We ran r²SCAN, with HSE06's ε∞ on hexagonal GdInO₃ and found that its highest vibration at Γ, with the longitudinal shift is 645 cm⁻¹.